Al2La8N5SrTh in P4/mmm, no. 123 by DFT-r2SCAN => formation energy -1.02 eV per atom
HfZnGe in I4/mmm by DFT-r2SCAN => formation energy -0.46 eV per atom
Cu2NiTaTe4 in Fmm2, no. 42 by r2SCAN+rVV10 => formation energy -0.17 eV per atom
BaPbSe2SnTe in Cm, no. 8 by r2SCAN+rVV10 => formation energy -1.09 eV per atom
BeZrF6 in Pnma by DFT-PBEsol => formation energy -3.56 eV per atom
Si2AsPCl2 in P21 by PBE0 => formation energy -0.61 eV per atom
Ti3Co4Ga in R-3m by DFT-r2SCAN => formation energy -0.46 eV per atom
Ag14Hg7O28RuSi6 in C2, no. 5 by DFT-r2SCAN => formation energy -1.10 eV per atom